Computed values

* tetragonal Zr3In5Te2 (I4/mmm, #139), partner: SrTiO3(001): r2SCAN+rVV10 work of adhesion to SrTiO3(001) by r2SCAN+rVV10 0.55 J/m², wetting ratio with SrTiO3(001) by r2SCAN+rVV10 0.45